We ran harmonic transition-state theory on r²SCAN+rVV10//rev-vdW-DF2 on Rh(cyclo[CCHCHCHCH])(cod)* dissociation on Rh(111) (yielding Rh(cod)* + cyclo[CCHCHCHCH]*) (cod: 1,5-cyclooctadiene) (remark: the same calculation in rev-vdW-DF2 missed its lab check on barriers; the slab's lower magnetic state isn't used) and found that its lg(k<sub>fwd</sub>/s⁻¹) at 200 °C is 5.5, its lg(k<sub>fwd</sub>/s⁻¹) at 300 °C is 6.8, its lg(k<sub>fwd</sub>/s⁻¹) at 400 °C is 7.7 and its log10 of the reverse rate coefficient in s⁻¹ per surface site at 300 °C, for unit coverages of the reacting species is 10.8.

When the elementary step SiH<sub>2</sub>I<sub>2</sub>* → SiHI<sub>2</sub>* + H* on the Si termination of tetragonal MoSi<sub>2</sub>(112) at 12.1 nm⁻² O precoverage (surface cell area 1.24 nm²) is calculated with harmonic transition-state theory on optB88-vdW//rev-vdW-DF2 (remark: the same calculation in rev-vdW-DF2 missed its lab check on clean surfaces' barriers; the surface itself rearranges; the layer has a lower arrangement that the search missed; may include a further rebuilding of the surface), the lg(k<sub>fwd</sub>/s⁻¹) at 200 °C is 1.9, the lg(k<sub>fwd</sub>/s⁻¹) at 300 °C is 3.7, the lg(k<sub>fwd</sub>/s⁻¹) at 400 °C is 5.0 and the log10 of the reverse rate coefficient in s⁻¹ per surface site at 300 °C, for unit coverages of the reacting species is 1.5.

We ran harmonic transition-state theory on r²SCAN+rVV10//rev-vdW-DF2 on the elementary step Ti(CH<sub>3</sub>)* → Ti* + CH<sub>3</sub>* on the N/Ti-terminated TiN(100) slab (remark: the same calculation in rev-vdW-DF2 missed its lab check on barriers) and found that its lg(k<sub>fwd</sub>/s⁻¹) at 200 °C is -0.1, its lg(k<sub>fwd</sub>/s⁻¹) at 300 °C is 2.3, its lg(k<sub>fwd</sub>/s⁻¹) at 400 °C is 3.9 and its log10 of the reverse rate coefficient in s⁻¹ per surface site at 300 °C, for unit coverages of the reacting species is 11.7.

We ran harmonic transition-state theory on RPBE//rev-vdW-DF2 on the reaction Al(CH3CH(CH2)CH3)(EtCp)* → Al(CH3CH(CH2)CH3)* + (EtCp)* on Al/Co-terminated CoAl(110) (remark: the program warned about an electronic state) and found that its lg(k<sub>fwd</sub>/s⁻¹) at 200 °C is 11.6, its lg(k<sub>fwd</sub>/s⁻¹) at 300 °C is 11.9 and its lg(k<sub>fwd</sub>/s⁻¹) at 400 °C is 12.1.